First-principles data

hexagonal Sr₃GaN₃ in P6₃/m, No. 176 by r²SCAN shifted to the HSE06 gap => RI at 589 nm (polarization ⊥ c) 2.92, refractive index for 589 nm light polarised parallel to the c-axis 2.29
Ag2CdSiTe2Se2 in Fmm2 by r²SCAN+rVV10 => 44 component of the elastic stiffness tensor in Voigt notation 13.4 GPa, 55 component of the elastic stiffness tensor in Voigt notation 18.6 GPa, 66 component of the elastic stiffness tensor in Voigt notation 8.7 GPa
tetragonal CaCu₂Zn₂ in I4/mmm, No. 139 by r2SCAN => reflectivity at 450 nm 74 %, reflectivity at 550 nm 83 %, reflectivity at 633 nm 84 %, reflectivity at 650 nm 84 %
SnP2 in Pa-3 by r2SCAN => 11 component of the elastic stiffness tensor in Voigt notation 121 GPa, 12 component of the elastic stiffness tensor in Voigt notation 54.1 GPa, 44 component of the elastic stiffness tensor in Voigt notation 48.6 GPa